Calculated properties

trigonal NbV2S6 (P-31m, #162) by rVV10 (remark: doubtful: the cell and its end members may not have kept one structure) → energy of mixing from VS2 and NbS2 in the P-3m1 structure 6.386 meV/atom